First-principles data

According to r2SCAN, the 11 O atoms (those within 4 Å of the defect) at an O vacancy (charge 0; the missing O was bonded to 3 In and 1 Ga; nearest metals In at 1.6 Å, In at 2.0 Å, Ga at 2.4 Å, In at 2.4 Å and In at 3.7 Å) in amorphous In-Ga-O with In:Ga = 1:1 (remark: not checked against measurements; a learned potential made the glass) has a mean initial-state chemical shift in O 1s binding energy with respect to the same sites in the defect-free host of 0.01 eV.
At the r2SCAN level, the 12 non-hydroxyl O atoms (those within 4 Å of the defect) at interstitial H (charge +1; as a hydroxyl; nearest metals Ga at 2.5 Å, In at 2.6 Å, Ga at 2.7 Å, Ga at 2.8 Å and In at 3.2 Å) in amorphous In-Ga-O with In:Ga = 1:2 (remark: not checked against measurements; a learned potential made the glass; without the cell's charged background, about 0.2 eV higher per unit of positive charge) shows a mean initial-state chemical shift in O 1s binding energy with respect to the same sites in the defect-free host of 0.15 eV.
According to r2SCAN, the 10 O atoms (those within 4 Å of the defect) at an O vacancy (charge 0; the missing O was bonded to 2 Ga and 1 Zn; nearest metals Ga at 1.7 Å, Zn at 1.7 Å, Ga at 2.4 Å, Ga at 3.2 Å and Ga at 3.5 Å) in amorphous Ga-Zn-O with Ga:Zn = 2:1 (remark: not checked against measurements; a learned potential made the glass) has a mean initial-state chemical shift in O 1s binding energy with respect to the same sites in the defect-free host of 0.05 eV.
According to r2SCAN, the 13 non-hydroxyl O atoms (those within 4 Å of the defect) at interstitial H (charge +1; as a hydroxyl; nearest metals Ga at 2.4 Å, Ga at 2.5 Å, Ga at 2.6 Å, Ga at 2.8 Å and Ga at 3.1 Å) in amorphous In-Ga-O with In:Ga = 1:5 (remark: not checked against measurements; a learned potential made the glass; includes a lasting rearrangement of the glass; without the cell's charged background, about 0.2 eV higher per unit of positive charge) has a mean initial-state chemical shift in O 1s binding energy with respect to the same sites in the defect-free host of -0.06 eV.